Calculated properties

Task: estimate the r2SCAN result for the (210) surface of cubic BaSnO3 (Pm-3m) (ending in half a plane of BaO over SnO2).
Answer: energy of filled surface states above the top of the valence band 0.13 eV and direction-averaged surface stress (tensile positive) 0.4 N/m

Task: estimate the r2SCAN result for a (100) slab of TlZnPO4 (P21, #4) (Tl termination above O).
Answer: energy of filled surface states above the top of the valence band 0.21 eV and direction-averaged surface stress (tensile positive) -0.3 N/m

Q: What does r2SCAN give for a (10-10) slab of NaBeAs (P63/mmc, #194) (a half-occupied layer of Na termination above BeAs)?
A: The energy of filled surface states above the top of the valence band is 0.15 eV and the direction-averaged surface stress (tensile positive) is -0.2 N/m.

Q: What does r2SCAN+rVV10 give for a (01-1) slab of Pd(AsF6)2 (P-1, #2) (F termination above F and F)?
A: The energy of filled surface states above the top of the valence band is 0.16 eV and the direction-averaged surface stress (tensile positive) is 0.0 N/m.